Task: estimate the r2SCAN+rVV10 result for amorphous Si35.1O54.5N10.4 (remark: a learned potential made the glass; the cells have voids).
Answer: mass density 2.40 g/cm^3

Q: What does r2SCAN give for amorphous Ni50B38W12 (remark: a learned potential made the glass)?
A: The mass density is 9.79 g/cm^3.